First-principles data

PBE+D3(BJ) gives tetragonal Al$_{2}$AsP (P4/mmm, No. 123) a calculated energy gap of 0.00 eV.